Computed values

Task: estimate the HSE06 on r2SCAN geometries result for a Zn atom (bonded to 4 O; 3.52 Å from the defect) at an O vacancy holding two H (charge +2; as one H on metal and a hydroxyl; the missing O was bonded to 1 In, 1 Ga and 2 Zn; nearest metals Ga at 1.8 Å, Zn at 2.1 Å, In at 2.5 Å, Zn at 2.9 Å and Zn at 3.5 Å) in amorphous In-Ga-Zn-O (In:Ga:Zn = 4:2:3) (remark: such values missed their lab check; a learned potential made the glass).
Answer: zinc-67 quadrupolar coupling C_Q 4.5 MHz

Task: estimate the r2SCAN meta-GGA result for a Zn atom (bonded to 4 O; to 5 O without the defect; 2.38 Å from the defect) at interstitial H (charge -1; as a hydroxyl; nearest metals In at 2.3 Å, Zn at 2.4 Å, In at 2.6 Å, In at 2.7 Å and In at 3.4 Å) in amorphous In-Ga-Zn oxide (In:Ga:Zn = 4:1:1) (remark: such values missed their lab check; a learned potential made the glass; it may ionize in a larger cell; metals trap two of the electrons, and in HSE06 such forms are almost never as stable as charge +1; includes a lasting rearrangement of the glass).
Answer: zinc-67 quadrupolar coupling C_Q 28.5 MHz and electric-field-gradient (EFG) asymmetry η 0.82

Q: What does LAK on r2SCAN geometries give for a Zn atom (bonded to 5 O; 2.37 Å from the defect) at interstitial H (charge +1; as a hydroxyl; nearest metals Zn at 2.4 Å, Zn at 2.4 Å, In at 2.5 Å, Ga at 2.6 Å and Ga at 2.9 Å) in amorphous InGaZnO₄ cooled from the melt at 3 K/ps (remark: such values missed their lab check; a learned potential made the glass; includes a lasting rearrangement of the glass)?
A: The zinc-67 quadrupolar coupling C_Q is -19.4 MHz.

Q: What does r2SCAN meta-GGA give for a Zn atom (bonded to 4 O at 1.95 to 1.99 Å) in amorphous In-Zn-O with In:Zn = 1:2 (defect-free, melt-quenched sample 1) (remark: such values missed their lab check; a learned potential made the glass)?
A: The zinc-67 quadrupolar coupling C_Q is 6.7 MHz and the electric-field-gradient (EFG) asymmetry η is 0.80.

Task: estimate the r2SCAN meta-GGA result for a Zn atom (bonded to 5 O; 3.93 Å from the defect) at interstitial H (charge -1; as H on metal; nearest metals Ga at 1.6 Å, Ga at 2.4 Å, Ga at 2.9 Å, Ga at 3.0 Å and Zn at 3.1 Å) in amorphous Ga-Zn oxide (Ga:Zn = 5:1) (remark: such values missed their lab check; a learned potential made the glass; usually not the lowest form at this charge).
Answer: zinc-67 quadrupolar coupling C_Q 9.4 MHz and electric-field-gradient (EFG) asymmetry η 0.87

Q: What does r2SCAN meta-GGA give for a Zn atom (bonded to 4 O; 3.88 Å from the defect) at an O vacancy holding one H (charge -1; as H on metal; the missing O was bonded to 2 In and 1 Ga; nearest metals Ga at 1.5 Å, In at 1.7 Å, In at 2.3 Å, Ga at 3.8 Å and In at 3.9 Å) in amorphous In-Ga-Zn-O (In:Ga:Zn = 2:1:1) (remark: such values missed their lab check; a learned potential made the glass; metals trap two of the electrons, and in HSE06 such forms are almost never as stable as charge +1)?
A: The zinc-67 quadrupolar coupling C_Q is 15.1 MHz and the electric-field-gradient (EFG) asymmetry η is 0.87.

Task: estimate the LAK on r2SCAN geometries result for a Zn atom (bonded to 4 O at 1.93 to 2.10 Å) in amorphous In-Ga-Zn-O (In:Ga:Zn = 1:2:1) (defect-free, melt-quenched sample 2) (remark: such values missed their lab check; a learned potential made the glass; the sign means little, as η is near 1).
Answer: zinc-67 quadrupolar coupling C_Q 10.4 MHz

Q: What does HSE06 on r2SCAN geometries give for a Zn atom (bonded to 4 O; 2.47 Å from the defect) at an O vacancy holding two H (charge +2; as one H on metal and a hydroxyl; the missing O was bonded to 2 In and 2 Zn; nearest metals Zn at 1.8 Å, In at 2.1 Å, In at 2.4 Å, Zn at 3.0 Å and Ga at 3.4 Å) in amorphous In-Ga-Zn-O (In:Ga:Zn = 1:1:2) (remark: such values missed their lab check; a learned potential made the glass)?
A: The zinc-67 quadrupolar coupling C_Q is -17.1 MHz.

Task: estimate the HSE06 on r2SCAN geometries result for a Zn atom (bonded to 3 O and 1 H; to 3 O without the defect; 1.65 Å from the defect) at interstitial H (charge -1; as H on metal; nearest metals Zn at 1.6 Å, Zn at 1.7 Å, In at 2.7 Å, Zn at 2.7 Å and In at 2.8 Å) in amorphous In-Zn-O with In:Zn = 1:3 (remark: such values missed their lab check; a learned potential made the glass; usually not the lowest form at this charge).
Answer: zinc-67 quadrupolar coupling C_Q 19.1 MHz

Task: estimate the r2SCAN meta-GGA result for a Zn atom (bonded to 4 O; 2.73 Å from the defect) at an O vacancy holding one H (charge -1; as H on metal; the missing O was bonded to 1 Ga and 2 Zn; nearest metals Zn at 1.8 Å, Zn at 2.1 Å, Zn at 2.7 Å, Zn at 2.7 Å and Ga at 2.9 Å) in amorphous Ga-Zn-O with Ga:Zn = 1:5 (remark: such values missed their lab check; a learned potential made the glass; metals trap two of the electrons, and in HSE06 such forms are almost never as stable as charge +1).
Answer: zinc-67 quadrupolar coupling C_Q 21.9 MHz and electric-field-gradient (EFG) asymmetry η 0.41

Q: What does LAK on r2SCAN geometries give for a Zn atom (bonded to 5 O at 1.90 to 2.48 Å) in amorphous In-Ga-Zn-O (In:Ga:Zn = 1:3:6) (defect-free, melt-quenched sample 1) (remark: such values missed their lab check; a learned potential made the glass; the sign means little, as η is near 1)?
A: The zinc-67 quadrupolar coupling C_Q is 14.1 MHz.

Q: What does r2SCAN meta-GGA give for a Zn atom (bonded to 4 O; 3.97 Å from the defect) at interstitial H (charge -1; as a hydroxyl; nearest metals Ga at 2.2 Å, Ga at 2.4 Å, Zn at 2.4 Å, Zn at 2.6 Å and Zn at 2.7 Å) in amorphous Ga-Zn-O with Ga:Zn = 1:1 (remark: such values missed their lab check; a learned potential made the glass; metals trap two of the electrons, and in HSE06 such forms are almost never as stable as charge +1; includes a lasting rearrangement of the glass)?
A: The zinc-67 quadrupolar coupling C_Q is 17.9 MHz and the electric-field-gradient (EFG) asymmetry η is 0.60.

Task: estimate the r2SCAN meta-GGA result for a Zn atom (bonded to 5 O at 2.06 to 2.18 Å) in amorphous In-Ga-Zn-O (In:Ga:Zn = 1:1:4) (defect-free, melt-quenched sample 2) (remark: such values missed their lab check; a learned potential made the glass).
Answer: zinc-67 quadrupolar coupling C_Q -6.4 MHz and electric-field-gradient (EFG) asymmetry η 0.86

Task: estimate the r2SCAN meta-GGA result for a Zn atom (bonded to 4 O; 3.67 Å from the defect) at an O vacancy holding one H (charge -1; as H on metal; the missing O was bonded to 4 Zn; nearest metals Zn at 1.6 Å, Zn at 1.8 Å, Zn at 1.9 Å, Zn at 2.1 Å and Zn at 2.9 Å) in amorphous Ga-Zn oxide (Ga:Zn = 1:2) (remark: such values missed their lab check; a learned potential made the glass; it may ionize in a larger cell; metals trap two of the electrons, and in HSE06 such forms are almost never as stable as charge +1).
Answer: zinc-67 quadrupolar coupling C_Q 14.5 MHz and electric-field-gradient (EFG) asymmetry η 0.52

Q: What does HSE06 on r2SCAN geometries give for a Zn atom (bonded to 3 O; to 4 O without the defect; 2.40 Å from the defect) at interstitial H (charge -1; as a hydroxyl; nearest metals Zn at 2.3 Å, Zn at 2.4 Å, In at 2.5 Å, In at 2.7 Å and In at 3.3 Å) in amorphous In-Ga-Zn-O (In:Ga:Zn = 2:1:2) (remark: such values missed their lab check; a learned potential made the glass; metals trap two of the electrons, and in HSE06 such forms are almost never as stable as charge +1; includes a lasting rearrangement of the glass)?
A: The zinc-67 quadrupolar coupling C_Q is 56.2 MHz.

Q: What does r2SCAN meta-GGA give for a Zn atom (bonded to 5 O; 3.27 Å from the defect) at interstitial H (charge -1; as H on metal; nearest metals Ga at 1.6 Å, In at 2.5 Å, Zn at 3.3 Å, Zn at 3.3 Å and In at 3.3 Å) in amorphous In-Ga-Zn-O (In:Ga:Zn = 2:2:1) (remark: such values missed their lab check; a learned potential made the glass; usually not the lowest form at this charge)?
A: The zinc-67 quadrupolar coupling C_Q is -17.2 MHz and the electric-field-gradient (EFG) asymmetry η is 0.21.